Simulation summary

PET-OMat-S (machine-learned potential) predicts that BaFe2O6 [P-31m] (remark: not the ground state) has a bulk modulus B<sub>0</sub> of 88 GPa.
HSE06+BSE predicts that orthorhombic perovskite NbKO<sub>3</sub> (+2.4% biaxial strain parallel to (001), zero out-of-plane strain) has a binding energy of the lowest zero-momentum exciton of 0.574 eV, a photon energy of the first optically allowed exciton resonance of 3.786 eV and a real part of the complex refractive index at 589 nm with excitonic effects of 2.338. Experimentally, unstrained NbKO3 (Amm2) has a refractive index of 2.2 (single crystal, at 633 nm).
OFR2 gives Cu3Au-type Ir<sub>3</sub>Ti (-1% (001) biaxial strain) a calculated bandgap energy of 0.00 eV.
r²SCAN predicts that Cu<sub>3</sub>Se<sub>2</sub> [R32] has a phonon-induced electrical resistivity parallel to the basal plane at 300 K of 126.4 μΩ-cm, a phonon resistivity ρ<sub>ph</sub> parallel to c at T = 300 K of 79.51 μΩ-cm, an electron-phonon coupling parameter of 0.652 and a mean free path of electrons at 300 K of 1.639 nm.
HISS predicts that Ni<sub>3</sub>FeB<sub>2</sub> [Fmm2] (remark: not the ground state) has a mean density of states in a window of roughly ±0.2 eV centred on E<sub>F</sub> of 0.249 states/eV per atom, a DOS spin polarization near E<sub>F</sub> of -35.67 % and a largest single-site spin moment (m<sub>max</sub>) of 3.220 μB.
HSE predicts that ordered Sr<sub>0.75</sub>Ba<sub>0.25</sub>O [Pm-3m] has a formation energy of -2.67 eV per atom.
r²SCAN predicts that In<sub>2</sub>Pt<sub>2</sub>CdSc [P-4m2] (remark: without LO-TO splitting) has a highest optical phonon frequency at Γ of 222 cm-1.
optPBE-vdW predicts that Na2HgSiS4 [I-42m] (-4.5% uniaxial strain along [110]) has a lowest optical phonon frequency at Γ (imaginary shown as negative) of 32.90 cm-1.